Task: estimate the DD-r2SCANH result for P substituting for Se in W2SeTe3 (P-3m1) (1 in 8) (remark: doubtful).
Answer: net spin moment of the cell 0.500 μB and largest spin moment on one atom 0.101 μB

Task: estimate the PBEsol result for a neutral Zn-site vacancy (site 1 of 2) in monoclinic ordered Cd$_{0.4}$Hg$_{0.2}$Zn$_{0.4}$S (Cm, monoclinic) (30-atom cell) (remark: doubtful: the moment doesn't fit the electron count, so bands are partly filled on this k-mesh).
Answer: net spin moment of the cell 0.504 μB and largest spin moment on one atom 0.054 μB

Task: estimate the PBEsol result for a neutral F-site vacancy in trigonal InCdGaF$_{6}$ (P312, trigonal) (27-atom cell) (remark: doubtful).
Answer: net spin moment of the cell 0.333 μB and largest spin moment on one atom 0.039 μB

Q: What does r2SCAN give for a neutral Ga-site vacancy (4-fold site) in monoclinic GaI$_{2}$ (C2, monoclinic) (48-atom cell)?
A: The net spin moment of the cell is 1 μB and the largest spin moment on one atom is 0.298 μB.

Task: estimate the AM05 result for Ru substituting for W in scheelite-type BaWO4 (I41/a) (25% Ru).
Answer: net spin moment of the cell 2 μB and largest spin moment on one atom 1.038 μB

Q: What does BLYP+D3 give for a neutral Sr vacancy in Sr2TlSbO6 (R-3) (30-atom cell)?
A: The net spin moment of the cell is 1.988 μB and the largest spin moment on one atom is 0.338 μB.

Q: What does r2SCAN+rVV10 give for Sb substituting for Co in L10 CoPt (P4/mmm) (1 in 16) (remark: doubtful)?
A: The net spin moment of the cell is 36.7 μB.

Q: What does HSEsol give for a neutral vanadium-site vacancy in cubic Tl$_{2}$VF$_{6}$ (Fm$\bar{3}$m, cubic) (36-atom cell)?
A: The net spin moment of the cell is 1 μB and the largest spin moment on one atom is 0.052 μB.

Q: What does PBEsol give for a Zn dopant on a Ga site (site 2 of 2) in triclinic ordered In$_{0.5}$Ga$_{0.5}$P$_{0.75}$Sb$_{0.25}$ (P1, triclinic) (1 in 8) (remark: doubtful)?
A: The net spin moment of the cell is 0.371 μB and the largest spin moment on one atom is 0.039 μB.

Task: estimate the PBEsol result for a Ge dopant on a B site (site 2 of 2) in triclinic LiZnBO$_{3}$ (P$\bar{1}$, triclinic) (1 in 8).
Answer: net spin moment of the cell 1 μB and largest spin moment on one atom 0.127 μB

Task: estimate the r2SCAN result for neutral interstitial Ge in cubic ordered Mg$_{2}$Si$_{0.25}$Ge$_{0.75}$ (Pm$\bar{3}$m, cubic) (24-atom cell).
Answer: net spin moment of the cell 0.002 μB and largest spin moment on one atom 0.000 μB

Q: What does r2SCAN give for a Mg dopant on a Mn site (site 1 of 2) in rhombohedral CoMn$_{2}$TiO$_{6}$ (R3, rhombohedral) (1 in 8)?
A: The net spin moment of the cell is 19 μB and the largest spin moment on one atom is 4.329 μB.

Q: What does HISS give for neutral interstitial H in monoclinic Sr$_{2}$FePbO$_{6}$ (P2$_{1}$/c, monoclinic) (40-atom cell) (remark: not the ground state)?
A: The net spin moment of the cell is 17 μB and the largest spin moment on one atom is 4.047 μB.

Q: What does LAK give for Zr substituting for Ga (site 1 of 3) in Ga7Te10 (R32) (1 in 14)?
A: The net spin moment of the cell is 1 μB and the largest spin moment on one atom is 0.529 μB.

Q: What does r2SCAN give for a Cd dopant on an In site in 3R-AgInO$_{2}$ (1 in 7) (remark: doubtful)?
A: The net spin moment of the cell is 1 μB.

Task: estimate the PBEsol result for a Ta dopant on a Ga site in alpha-Ga$_{2}$O$_{3}$ (1 in 16) (remark: doubtful: the moment doesn't fit the electron count, so bands are partly filled on this k-mesh).
Answer: net spin moment of the cell 0.659 μB and largest spin moment on one atom 0.292 μB

Q: What does PBEsol give for H substituting for O (2-fold site) in Sr3V2O8 (R-3m) (1 in 16)?
A: The net spin moment of the cell is 1 μB and the largest spin moment on one atom is 0.572 μB.

Q: What does LDA give for a Ba dopant on a K site (site 2 of 2) in rhombohedral K$_{2}$PbHgCl$_{6}$ (R3, rhombohedral) (1 in 6)?
A: The net spin moment of the cell is 0.960 μB and the largest spin moment on one atom is 0.404 μB.

Q: What does WC give for a Ru dopant on a Rh site in rhombohedral Sr$_{3}$InRhO$_{6}$ (R$\bar{3}$c, rhombohedral) (1 in 4)?
A: The net spin moment of the cell is 1 μB and the largest spin moment on one atom is 0.691 μB.

Task: estimate the PBEsol result for a P dopant on an O site (site 2 of 4) in monoclinic MgZrTa$_{2}$O$_{8}$ (P2, monoclinic) (1 in 16).
Answer: net spin moment of the cell 1 μB

Q: What does HSE06 give for a neutral In-site vacancy (site 4 of 5) in trigonal In$_{5}$GaAs$_{3}$Sb$_{3}$ (P3m1, trigonal) (36-atom cell) (remark: doubtful)?
A: The net spin moment of the cell is 1 μB.

Q: What does PBEsol give for a Ge dopant on a P site in monoclinic BaThP$_{2}$O$_{8}$ (C2/c, monoclinic) (1 in 8)?
A: The net spin moment of the cell is 1 μB and the largest spin moment on one atom is 0.450 μB.

Task: estimate the r2SCAN+rVV10 result for a neutral Sr-site vacancy in rhombohedral SrSnF$_{6}$ (R$\bar{3}$, rhombohedral) (32-atom cell).
Answer: net spin moment of the cell 2 μB and largest spin moment on one atom 0.266 μB

Q: What does r2SCAN+D3(BJ) give for a N dopant on an O site (site 1 of 3) in monoclinic K$_{2}$S$_{2}$O$_{5}$ (P2$_{1}$/m, monoclinic) (1 in 20)?
A: The net spin moment of the cell is 1 μB and the largest spin moment on one atom is 0.130 μB.

Task: estimate the PBEsol result for a Ge dopant on a Ga site (site 4 of 6) in trigonal Ga$_{3}$P$_{2}$As (P3m1, trigonal) (1 in 18) (remark: doubtful).
Answer: net spin moment of the cell 0.248 μB and largest spin moment on one atom 0.035 μB

Task: estimate the r2SCAN result for a Zn dopant on a Nb site in ilmenite LiNbO$_{3}$ (25% Zn).
Answer: net spin moment of the cell 3 μB and largest spin moment on one atom 0.883 μB

Q: What does r2SCAN give for neutral interstitial Ag in trigonal FrAg$_{3}$S$_{2}$ (P$\bar{3}$m1, trigonal) (36-atom cell) (remark: doubtful: the moment doesn't fit the electron count, so bands are partly filled on this k-mesh)?
A: The net spin moment of the cell is 0.778 μB and the largest spin moment on one atom is 0.170 μB.

Task: estimate the LDA result for neutral Al on the As site in rhombohedral ordered Al$_{0.75}$Ga$_{0.25}$Sb$_{0.75}$As$_{0.25}$ (R3m, rhombohedral) (32-atom cell) (remark: doubtful: the moment doesn't fit the electron count, so bands are partly filled on this k-mesh).
Answer: net spin moment of the cell 0.889 μB and largest spin moment on one atom 0.234 μB

Task: estimate the PBEsol result for Sn substituting for As in Ba2MnAs2O8 (P-1) (1 in 4).
Answer: net spin moment of the cell 9 μB and largest spin moment on one atom 3.958 μB

Task: estimate the r2SCAN+rVV10 result for a Mn dopant on a Mo site in scheelite-type BaMoO$_{4}$ (I4$_{1}$/a, tetragonal) (1 in 4).
Answer: net spin moment of the cell 1 μB and largest spin moment on one atom 0.809 μB

Task: estimate the HSE06 result for neutral interstitial Cl in rhombohedral NaMoCl$_{6}$ (R$\bar{3}$, rhombohedral) (32-atom cell).
Answer: net spin moment of the cell 3 μB and largest spin moment on one atom 0.882 μB

Q: What does PBEsol give for a neutral B-site vacancy in monoclinic Na$_{3}$BS$_{3}$ (C2/c, monoclinic) (28-atom cell) (remark: doubtful)?
A: The net spin moment of the cell is 0.500 μB and the largest spin moment on one atom is 0.177 μB.